Formula	Symmetry	Theory	Remark	Result
cubic KPN2	#227	GAM	-	electron effective mass 0.50 m_0
rhombohedral K2LiAs	#160	optB88-vdW	doubtful: it relaxed to a cell whose proportions differ from the given one's by over 8%	average volume per atom 29 A^3/atom